We ran r²SCAN+D3(BJ)-ATM+SOC on PdSrSb (112̄0) (P6̄m2, No. 187) (film 11.3 angstroms in thickness) and found that its density of states N(E) averaged over approximately E_F ± 0.2 eV is 0.583 states/eV per atom.
When the neutral Oᵢ defect in ordered Mg₀.₈₇₅Zn₀.₁₂₅O (Cm, No. 8) (32-atom cell, chemical potentials of the pure elements) is calculated with SCAN (remark: doubtful: it includes the strain energy of another functional's geometry), the E_form is 1.3 eV.
When Ga₅AlP₂As₄ (C2/m, No. 12) is calculated with SevenNet-l3i5 (machine-learned potential), the Θ_D (elastic) is 272.7 K.
We ran PBEsol on the (110) surface of Y4ScAu5 (P4/mmm) (4.9 Å film) and found that its E_surf is 1.1 J/m^2.
We ran vdW-DF3-opt1 on the Al_Mg defect in TaTiMg (P4/nmm, No. 129) (with 25% aluminum) and found that its density of states N(E) averaged over approximately E_F ± 0.4 eV is 0.975 states/eV per atom.
When Fe₄Mn (010) (Fmmm, No. 69) (film 3.9 angstroms in thickness) is calculated with PBEsol (remark: doubtful), the E_surf is 2.8 J/m^2.
When VMoSe₄ (Pm, No. 6) is calculated with TM, the density of states N(E) averaged over approximately E_F ± 0.2 eV is 0.604 states/eV per atom.
We ran PBEsol on pyrite-type SiN₂ (110) (film 7.9 angstroms in thickness) and found that its E_surf is 4.7 J/m^2.
When Cu₄PtCo (101̄0) (P3̄m1, No. 164) (film 9.0 angstroms in thickness) is calculated with HSE06, the calculated bandgap energy is 0.0 eV.
When Sn₂Al₃CoZr₃ (P6̄2m, No. 189) is calculated with MACE-MPA-0 (machine-learned potential), the E_form is -0.5 eV/atom.
We ran HSE12s on the neutral As_Pd defect (site 1 of 3) in ZnPd₄Ba₂As₃ (P4̄m2, No. 115) (simulation box of 30 atoms) and found that its density of states N(E) averaged over approximately E_F ± 0.4 eV is 0.356 states/eV per atom.
When the (001) surface of HfFeGe (P4/nmm) (6.2 Å film) is calculated with PBEsol, the E_surf is 1.3 J/m^2.
We ran HSE06 on As substituting for Se in Cd3ZnS2Se2 (Cmm2) (1 in 8) (remark: doubtful: the run may have ended in a false, metastable or unconverged electronic or spin state) and found that its calculated largest E_g near the Fermi energy is 1.324 eV and its calculated energy separation between the highest filled and lowest empty states is 0.000 eV.
We ran LDA on the In_Hf defect in HfCo₂Si₂ (I4/mmm, No. 139) (with 20% indium) and found that its density of states N(E) averaged over approximately E_F ± 0.4 eV is 0.580 states/eV per atom.
When MgHg3S4 (P-43m) is calculated with HSE06, the calculated largest E_g near the Fermi energy is 1.334 eV and the calculated energy separation between the highest filled and lowest empty states is 1.334 eV.
We ran r²SCAN+SOC on the neutral V_Ti defect (next to 4 Mo and 10 Ti) in MoTi₄ (P1̄, No. 2) (30-atom supercell, Ti-rich conditions) (remark: doubtful: it includes the strain energy of another functional's geometry) and found that its E_form is 0.7 eV.
We ran PBEsol on the Cd_In defect (site 3 of 3) in In₃AuSr₂ (Cm, No. 8) (1 out of 12) and found that its substitution energy E_sub is 0.3 eV.
When the (001) facet of dibarium germanate (Ba₂GeO₄) (I4/mmm, No. 139) (film 6.5 angstroms in thickness) is calculated with HSE06, the E_surf is 0.3 J/m^2.
We ran HSE06+D3(BJ) on Te substituting for Se (site 3 of 3) in TiSe3 (P21/m) (1 in 24) and found that its substitution energy E_sub is 0.8 eV.
When MnW₄ (100) (I4/m, No. 87) (film 10.3 angstroms in thickness) is calculated with HSE06, the work function φ is 4.1 eV.
We ran r²SCAN+rVV10 on the neutral La_Ba defect in LaBaF₅ (C2/c, No. 15) (28-atom cell, chemical potentials of the pure elements) (remark: doubtful: it includes the strain energy of another functional's geometry) and found that its E_form is 1.8 eV.
When the Cd_Mg defect in ZnYMg (P31m, No. 157) (1 out of 9) is calculated with r²SCAN, the a is 7.566 Å, the length of lattice vector c is 4.076 Å, the average of the 12 shortest interatomic distances from the doping site is 3.159 Å and the atomic volume change ΔΩ/Ω_0 is -0.524 %.
When Sn₂HfBaO₇ (C2, No. 5) is calculated with r²SCAN, the cell volume per atom is 16 Å³/atom.
We ran optB86b-vdW on GaAl2As3 (Pmn21) and found that its calculated lowest direct band-gap energy E_dir is 1.309 eV.